{"formula": "amorphous InGaZnO4 cooled from the melt at 270 K/ps", "case": "O atom (bonded to 1 In, 1 Ga and 1 Zn; to 1 In, 1 Ga and 2 Zn without the defect; 3.70 Å from the defect) at interstitial H (charge -1; as H on metal; nearest metals Zn at 1.6 Å, Zn at 2.0 Å, In at 2.7 Å, Ga at 2.8 Å and Zn at 3.1 Å)", "xc": "DFT-r2SCAN", "remark": "such values missed their lab check; a learned potential made the glass; usually not the lowest form at this charge; includes a lasting rearrangement of the glass", "C_Q (e²qQ/h) of ¹⁷O [MHz]": 4.00, "EFG asymmetry parameter η": 0.46}
{"formula": "amorphous mixed oxide of indium, gallium and zinc in the atomic proportions 4:2:3", "case": "O atom (bonded to 2 In and 2 Zn; 2.95 Å from the defect) at an O vacancy (charge 0; the missing O was bonded to 3 In and 1 Zn; nearest metals In at 1.7 Å, In at 2.1 Å, Zn at 2.4 Å, In at 2.7 Å and Zn at 3.1 Å)", "xc": "HSE06 on r²SCAN geometries", "remark": "such values missed their lab check; a learned potential made the glass; it may ionize in a larger cell", "C_Q (e²qQ/h) of ¹⁷O [MHz]": -3.63}
{"formula": "amorphous mixed oxide of indium, gallium and zinc in the atomic proportions 3:1:1", "case": "O atom (bonded to 2 In, 1 Ga and 1 Zn; 3.76 Å from the defect) at an O vacancy holding one H (charge +1; as H on metal; the missing O was bonded to 2 In, 1 Ga and 1 Zn; nearest metals Ga at 1.9 Å, In at 2.4 Å, In at 2.5 Å, Zn at 2.6 Å and In at 3.4 Å)", "xc": "HSE06 on r²SCAN geometries", "remark": "such values missed their lab check; a learned potential made the glass", "C_Q (e²qQ/h) of ¹⁷O [MHz]": 2.64}